Computed values

| Compound | Space group | Case | Theory | Calculated min. direct gap [eV] |
|---|---|---|---|---|
| (110) CsRbTe$_{3}$ surface | Cmc2$_{1}$ | 6.8 Å film | HSE12 | 2.210 |
| LiAgSO$_{4}$ | I-4 | - | HSEsol | 5.209 |
| (010) LuMoO$_{4}$Cl surface | P-1 | 11.9 Å film | HISS+SOC | 4.680 |
| (100) ordered Mg$_{0.5}$Hg$_{0.5}$Te surface | Pmn2$_{1}$ | 4.6 Å film | HSE | 2.678 |
| Cs2CuAuCl2Br4 | I4/mmm | (100) surface, 11.2 Å film | HSE | 1.493 |
| (100) ZrSnO$_{4}$ surface | I-4m2 | 9.9 Å film | HISS+SOC | 5.027 |
| InGaAl3Sb5 | Imm2 | - | PBEsol+D3(BJ) | 0.552 |
| (100) BaSrMgAs$_{2}$ surface | Cmc2$_{1}$ | 9.0 Å film | r²SCAN | 0.920 |